Computed values

Rb2H2SSe (Pm)
functional: rSCAN
hole effective mass (harmonic mean over directions): 1.032 m_e